Calculated properties

- RuSrSi2(150) surface in Cmcm, #63: DFT (r2SCAN) work function 3.66 eV
- 1T-zirconium disulfide: DFT (r2SCAN) volume 24.0 Å³/atom